Computed values

When Ta2VO6 (P42/mnm) is calculated with DFT (r2SCAN), the net magnetic moment μ is 0.00 Bohr magnetons per atom.